First-principles data

Within LAK on r2SCAN geometries, an O atom (bonded to 2 In and 1 Ga; 3.24 Å from the defect) at an O vacancy holding one H (charge +1; as H on metal; the missing O was bonded to 2 In and 1 Ga; nearest metals In at 2.1 Å, In at 2.2 Å, Ga at 2.9 Å, Zn at 3.8 Å and Zn at 4.1 Å) in a-InGaZnO4 at a low density of 5.53 g/cm³ (remark: such values missed their lab check; a learned potential made the glass) is found to have a ¹⁷O QCC (C_Q) of 5.16 MHz.